First-principles data

When Cs1 S3 in P-1 is calculated with r2SCAN+rVV10, the Bader volume averaged over Cs sites is 37.0 Å³ and the Bader volume averaged over S sites is 27.9 Å³. We ran r2SCAN meta-GGA on Sc3Rh2In in P4/mmm and found that its Bader volume averaged over Sc sites is 11.2 Å³, its Bader volume averaged over Rh sites is 24.2 Å³ and its Bader volume averaged over In sites is 29.8 Å³. We ran r2SCAN+U on Cu1 F8 Hg2 Sr1 in P-1 and found that its Bader volume averaged over Sr sites is 16.0 Å³, its Bader volume averaged over Cu sites is 10.7 Å³, its Bader volume averaged over Hg sites is 17.7 Å³ and its Bader volume averaged over F sites is 13.7 Å³. We ran r2SCAN meta-GGA on ordered Ba0.5Ca0.5Al in Cmcm and found that its Bader volume averaged over Ba sites is 40.6 Å³, its Bader volume averaged over Ca sites is 40.4 Å³ and its Bader volume averaged over Al sites is 34.3 Å³. When Cu1 Ta5 in C2/m is calculated with r2SCAN meta-GGA, the Bader volume averaged over Ta sites is 17.4 Å³ and the Bader volume averaged over Cu sites is 15.5 Å³. When La5B3O13 in P63/m is calculated with r2SCAN meta-GGA, the Bader volume averaged over La sites is 17.9 Å³, the Bader volume averaged over B sites is 1.2 Å³ and the Bader volume averaged over O sites is 13.5 Å³. We ran r2SCAN+U on O19 Ta6 U2 in Cmcm and found that its Bader volume averaged over U sites is 16.7 Å³, its Bader volume averaged over Ta sites is 9.0 Å³ and its Bader volume averaged over O sites is 13.5 Å³. We ran r2SCAN meta-GGA on Fe1 Se3 U1 in Cmcm and found that its Bader volume averaged over Fe sites is 11.8 Å³, its Bader volume averaged over U sites is 20.1 Å³ and its Bader volume averaged over Se sites is 26.0 Å³. When Eu1 F1 O4 S1 in Pnma is calculated with r2SCAN meta-GGA, the Bader volume averaged over Eu sites is 14.7 Å³, the Bader volume averaged over S sites is 3.5 Å³, the Bader volume averaged over O sites is 15.6 Å³ and the Bader volume averaged over F sites is 15.9 Å³. We ran r2SCAN meta-GGA on Al1 As1 Hf4 N2 in P-6m2 and found that its Bader volume averaged over Hf sites is 13.7 Å³, its Bader volume averaged over Al sites is 23.1 Å³, its Bader volume averaged over As sites is 21.3 Å³ and its Bader volume averaged over N sites is 12.3 Å³. When Ge3AsP2 in C2/m is calculated with r2SCAN+rVV10, the Bader volume averaged over Ge sites is 18.2 Å³, the Bader volume averaged over As sites is 26.8 Å³ and the Bader volume averaged over P sites is 26.0 Å³. We ran r2SCAN meta-GGA on Rh12 Si7 Zr2 in P-3 and found that its Bader volume averaged over Zr sites is 14.0 Å³, its Bader volume averaged over Rh sites is 16.9 Å³ and its Bader volume averaged over Si sites is 10.1 Å³.